Simulation summary

Compound; Symmetry; System; Theory; Remark; Result
Cu2InAlSe4; I-4; +0.75% biaxial strain in the (001) plane; DFT (PBEsol); -; "E_strain 0.555 meV/atom; average in-plane stress (tensile positive) 0.521 GPa"
cesium titanium selenide (Cs₂TiSe₃); Cmcm; -; DFT (PBEsol); doubtful; effective mass of electrons 0.60 m_e
ordered MgP₀.₅Sb₁.₅; Cmc2₁; -; DFT (r2SCAN); -; effective mass of electrons 0.43 m_e
CsKNa2Te2; P4mm; -; PET-OMat-S (machine-learned potential); without LO-TO splitting; highest optical phonon frequency at Γ 171 1/cm
copper gallium telluride (CuGaTe₂); Cm; -; DFT (r2SCAN); -; average DOS within approximately ±0.4 eV of the Fermi level 0.172 states/eV per atom
YLuSi₂O₇; C2; -; DFT (r2SCAN); -; "unit-cell parameter a 6.824 angstrom; unit-cell edge length b 8.901 angstrom; c 4.727 angstrom; density 5.106 g/cm^3; average nearest-neighbor distance ⟨dNN⟩ 1.735 angstrom; β angle of the conventional unit cell 101.9 °"
MgNbVO2F8; Cm; +2.4% uniaxial strain along [100]; DD-PBE0; -; theoretical band gap 7.7 eV
Ba2SeH2; I4/mmm; -; PET-OMat-S+D3(BJ) (machine-learned potential); -; bulk modulus K 36 GPa
scandium cadmium indium oxide (ScCdInO₄); R3m; -; DFT (r2SCAN); -; effective mass of electrons 0.27 m_e
Al₄NP₂As; R3m; -; hybrid DFT (HSE06); -; "theoretical lowest direct bandgap 0.479 eV; mh* (harmonic average over directions) 0.331 m_e"
calcium silver gallium sulfide (CaAg₂GaS₄); I4̄2m; -; MACE-MPA-0 (machine-learned potential); without LO-TO splitting; highest optical phonon frequency at Γ 316 1/cm
intermetallic Ta₄Nb₃V; P4/mmm; -; r2SCAN+rVV10; -; average DOS within approximately ±0.2 eV of the Fermi level 1.433 states/eV per atom
hafnium molybdenum silicide (Hf₃MoSi₂); Cmmm; -; PET-OMAD-S (machine-learned potential); -; wavenumber of the lowest-lying optical phonon at the Brillouin zone centre (negative if imaginary) 100.6 1/cm
chromium palladium nitride (Cr₃PdN); Pm3̄m; -; DFT (r2SCAN); -; theoretical band gap 0.0 eV
W₂TiSiC₄; P3m1; +1% biaxial strain in the (0001) plane; DFT (PBEsol); -; wavenumber of the lowest-lying optical phonon at the Brillouin zone centre (negative if imaginary) 64.24 1/cm
MnNi5; Cmmm; -; DFT (PBEsol); -; V/N 11 Å3/atom
intermetallic Sr₄NiAu; P4/mmm; -; DFT (PBEsol); -; V/N 34 Å3/atom
yttrium lutetium aluminum oxide (Y₂LuAlO); P4/mmm; -; MACE-MPA-0 (machine-learned potential); -; "stiffness matrix element C44 60.32 GPa; polycrystalline Poisson's ratio ν (Hill average) 0.223; longitudinal sound speed in the polycrystalline material 4.889 km/s; isotropic aggregate VS 2.919 km/s; Debye temperature (elastic) 348.1 K"
intermetallic Pt₂Cu; C2/c; -; DFT (r2SCAN); -; "average DOS within approximately ±0.2 eV of the Fermi level 1.058 states/eV per atom; unscreened plasma energy averaged over polarisation directions 4.731 eV; direction-averaged ρλ 8.687 10⁻¹⁶ Ω m²"
ordered HgSi₀.₇₅Ge₀.₂₅Te; P3m1; -; r2SCAN+rVV10; -; "density 7.990 g/cm^3; average nearest-neighbor distance ⟨dNN⟩ 2.783 angstrom; unit-cell parameter a 8.063 angstrom; average distance between Ge and its 6 nearest neighbours 2.868 angstrom; average distance between Si and its 6 nearest neighbours 2.796 angstrom"
intermetallic CuPt₃; P4/mmm; -; PBEsol+SOC; doubtful; "average DOS within approximately ±0.2 eV of the Fermi level 1.295 states/eV per atom; avg. Fermi velocity vF 3.137 10⁵ m/s"
barium gold silicide (BaAu₃Si); R3m; -; r2SCAN+D4; doubtful: it includes the strain energy of another functional's geometry; formation enthalpy -0.6 eV atom⁻¹
intermetallic HfSn₂; Cmcm; -1.5% biaxial strain in the (001) plane; AM05; -; "average DOS within approximately ±0.2 eV of the Fermi level 0.366 states/eV per atom; E_strain 4.264 meV/atom; average in-plane stress (tensile positive) -2.105 GPa"
Ti3Si; Pmmn; -; hybrid DFT (HSE06); -; theoretical band gap 0.0 eV